First-principles data

Within HSE06, P on Si's site next to a vacancy of Si in 4H-SiC (P63mc) (on the hexagonal site of Si and the quasi-cubic site of Si, net spin 3 μB at charge 0 and 2 μB at charge -1, in a metastable form at charge 0) (remark: such barriers missed their lab check, and real ones can be far lower) is found to have a Marcus activation energy for electron capture by the defect in charge state 0 of 1.20 eV, a classical activation energy for hole capture at charge -1, from the CC diagram of 1.80 eV and a hole capture barrier from Marcus theory (initial charge state -1) of 1.73 eV.

The C_O defect in bixbyite In2O3 (Ia-3, cubic) (spin magnetic moments of 1 and 0 μB in charge states +5 and +4, respectively, metastable in charge state +4) was studied in r²SCAN (remark: it has rearranged away from the named sites; one charge is never the lowest (negative U); the same atoms are lower as another defect; an unsure charge correction; from an extrapolated curve; such barriers missed their lab check, and real ones can be far lower), where its Marcus activation energy for electron capture by the defect in charge state +5 equals 0.11 eV.

Within DD-r2SCAN, the Sr_Ga defect in monoclinic Ga2O3 (gallium site having 6 oxygen neighbours, mean distance 2.00 Å, excess of spin-up over spin-down worth 1 μB at charge 0 and 0 μB at charge -1) (remark: the same atoms are lower as another defect; the host also self-traps holes; such barriers missed their lab check, and real ones can be far lower) is found to have a hole capture barrier from Marcus theory (initial charge state -1) of 0.02 eV.

The Li_Zn–Si_Ga complex in InGaZnO4 (P2/m, monoclinic) (ordered cations, spin moment of 1 μB in the +1 charge state and 0 μB in the 0 charge state) was studied in HISS (remark: from an extrapolated curve; such barriers missed their lab check, and real ones can be far lower), where its Marcus activation energy for electron capture by the defect in charge state +1 equals 0.34 eV, its classical activation energy for hole capture at charge 0, from the CC diagram equals 0.08 eV and its hole capture barrier from Marcus theory (initial charge state 0) equals 0.06 eV.

The Ag_In defect in zinc-blende InP (M_tot = 2 μ_B at q = 0, M_tot = 1 μ_B at q = -1) was studied in DD-r2SCAN (remark: such barriers missed their lab check, and real ones can be far lower), where its Marcus activation energy for electron capture by the defect in charge state 0 equals 2.23 eV and its hole capture barrier from Marcus theory (initial charge state -1) equals 0.21 eV.

The N_O defect in A-type La2O3 (spin magnetic moments of 1 and 0 μB in charge states +6 and +5, respectively, metastable in charge state +5) was studied in r²SCAN (remark: it has rearranged away from the named sites; one charge is never the lowest (negative U); an unsure charge correction; one charge would lose its carrier to a band; one vibration describes it poorly; the host also self-traps holes; from an extrapolated curve; such barriers missed their lab check, and real ones can be far lower), where its hole capture barrier from Marcus theory (initial charge state +5) equals 0.90 eV.

The Al_As defect in zinc-blende AlAs (F-43m, cubic) (M_tot = 2 μ_B at q = 0, M_tot = 1 μ_B at q = -1) was studied in HSE06 (remark: such barriers missed their lab check, and real ones can be far lower), where its Marcus activation energy for electron capture by the defect in charge state 0 equals 0.34 eV and its hole capture barrier from Marcus theory (initial charge state -1) equals 0.61 eV.

Li on Ga's site next to Sc on Ga's site in wurtzite GaN (P63mc) (net spin 2 μB at charge 0 and 1 μB at charge -1) was studied in HISS (remark: the spin is unsure; such barriers missed their lab check, and real ones can be far lower), where its Marcus activation energy for electron capture by the defect in charge state 0 equals 1.52 eV and its hole capture barrier from Marcus theory (initial charge state -1) equals 0.01 eV.

Sn on Ga's site next to a vacancy of As in zinc-blende GaAs (F-43m) (net spin 0 μB at charge 0 and 1 μB at charge -1) was studied in HSE06 (remark: the same atoms are lower as another defect; other motions may carry the capture; such barriers missed their lab check, and real ones can be far lower), where its hole capture barrier from Marcus theory (initial charge state -1) equals 0.31 eV.

The Hf_Si–V_N complex in beta-Si3N4 (P63/m, hexagonal) (nitrogen site having 3 silicon neighbours, mean distance 1.73 Å, excess of spin-up over spin-down worth 0 μB at charge +1 and 1 μB at charge 0) was studied in r²SCAN (remark: such barriers missed their lab check, and real ones can be far lower), where its Marcus activation energy for electron capture by the defect in charge state +1 equals 2.22 eV, its classical activation energy for hole capture at charge 0, from the CC diagram equals 0.23 eV and its hole capture barrier from Marcus theory (initial charge state 0) equals 0.17 eV.

The Nb_Hf–Si_Hf complex in monoclinic HfO2 (M_tot = 0 μ_B at q = +1, M_tot = 1 μ_B at q = 0) was studied in DD-r2SCAN (remark: such barriers missed their lab check, and real ones can be far lower), where its Marcus activation energy for electron capture by the defect in charge state +1 equals 0.37 eV.

Within HISS, the V_O–V_Zr complex in ordered Hf0.5Zr0.5O2 (Pc, monoclinic) (at an O site coordinated by 2 Hf and 2 Zr (mean distance 2.19 Å), magnetic moment 0 μB in charge state +2 and 1 μB in charge state +1, metastable configuration in charge state +1) (remark: a lower electronic state was found; one vibration describes it poorly; the host also self-traps holes; from an extrapolated curve; such barriers missed their lab check, and real ones can be far lower) is found to have a hole capture barrier from Marcus theory (initial charge state +1) of 0.29 eV.

The Fe_i defect in α-Al2O3 (R-3c, rhombohedral) (spin magnetic moments of 2 and 3 μB in charge states +2 and +1, respectively, metastable in charge state +2) was studied in r²SCAN (remark: a lower electronic state was found; such barriers missed their lab check, and real ones can be far lower), where its Marcus activation energy for electron capture by the defect in charge state +2 equals 1.06 eV and its hole capture barrier from Marcus theory (initial charge state +1) equals 0.64 eV.

Within HISS, the Mn_B defect in cubic BN (spin magnetic moments of 3 and 4 μB in charge states +1 and 0, respectively, metastable in charge state +1) (remark: such barriers missed their lab check, and real ones can be far lower) is found to have a hole capture barrier from Marcus theory (initial charge state 0) of 0.48 eV.